When tetragonal lithium strontium copper oxide (LiSr₂CuO₄) (P4/mmm) is calculated with HSE06, the theoretical band gap is 1.77 eV.

When IrPtNi3Al5 (P4mm) (+2.4% biaxial strain in the (001) plane) is calculated with SevenNet-l3i5 (machine-learned potential), the ΔE vs. the undeformed cell is 3.062 meV atom⁻¹ and the average in-plane stress (tensile positive) is 1.547 GPa.

We ran r2SCAN on tetragonal Ga₅AsSb₄ (I4̄) and found that its aggregate shear-wave velocity VS is 2.585 km s⁻¹ and its elastic-constant Debye temperature TD is 282.6 K.

When trigonal intermetallic Rh₅Ni (P3̄m1) is calculated with PBEsol, the mass density is 12.13 g/cm³, the average nearest-neighbor distance is 2.605 Å, the lattice parameter a is 2.657 Å, the c-axis lattice parameter is 12.83 Å and the average distance from the Ni site to its 12 nearest neighbors is 2.605 Å.